the isolated neutral H–S diatomic system (lowest-energy electronic solution found, vs. two non-interacting atoms) was studied in scalar-relativistic MP2 (remark: not checked against measurements), where its pair interaction energy at an interatomic distance of 0.25 Å equals 269.3 eV, its pair interaction energy at an interatomic distance of 0.3 Å equals 191.2 eV, its pair interaction energy at an interatomic distance of 0.35 Å equals 141.2 eV, its pair interaction energy at an interatomic distance of 0.4 Å equals 106.2 eV, its pair interaction energy at an interatomic distance of 0.45 Å equals 80.27 eV and its pair interaction energy at an interatomic distance of 0.5 Å equals 60.51 eV.
F at the Σ3(111)[1-10] symmetric tilt CTB of fcc Cu (substitutional at Cu site, 6.02 solute atoms/nm²) was studied in PBEsol + Landauer transport (remark: the same calculation in r2SCAN missed its lab check on pure metals' clean boundaries; the solute hardly binds there; the solute's site lies off the boundary plane; may not be converged), where its additional specific resistance due to the solute equals 1.14 fΩ m², its areal resistance equals 1.17 fΩ m², its average reflection probability R equals 56.5 % and its G/A (Landauer) equals 0.4846 ×10¹⁵ S/m².